With r2SCAN, we obtain for AgPdIrLa$_2$ (space group P4/nmm) a ρλ figure of merit along the worst transport axis of 46.3 ×10⁻¹⁶ Ω m².